| crystal | space group | functional | remark | energy relative to the composition-weighted average of NaBiS2 and NaBiSe2 in their I41/amd forms [meV/atom] |
|---|---|---|---|---|
| Na2Bi2SeS3 | Imm2 | LDA | doubtful: the cell and its end members may not have kept one structure | 8.510 |